First-principles data

Crystal	System	Functional	B-Si bond length of the newly formed bond in the product [Å]	H-Si bond length of the newly formed bond in the product [Å]
stepped silicon (001)-(2×1) surface, rebonded SB edge structure, all other surface sites capped by H	reaction BH3(g) → BH2* + H* (dissociative adsorption) at two neighbouring rebonded atoms at a step's foot (bare Si and bare Si), in-plane supercell area 4.73 nm²	r2SCAN+rVV10	1.92	1.49